Computed values

thermal ALD of NiSi on Ni/Si-terminated NiSi(111) from Ni(dmap)2, then SiHCl3, then H2 (doses: 10 Pa for 2 s then 100 Pa for 10 s then 100 Pa for 10 s, with 5 s purges, dmap: 1-dimethylamino-2-propoxide) was studied in a mean-field microkinetic model on optB88-vdW//rev-vdW-DF2 (worse than guessing on published processes) (remark: this model missed its lab check; the precursor already loosens a ligand as it lands; the model has no sink for the precursor's carbon, so any that stays limits growth; saturation is unsure, as dense layers rebuild the surface; no growth of NiSi, with solid SiO2 favoured; that may be false, as this functional puts deposition too far uphill), where its net growth per cycle (GPC) of Ni at 100 °C equals 0.00 atoms/nm² and its net growth per cycle (GPC) of Si at 100 °C equals 0.00 atoms/nm².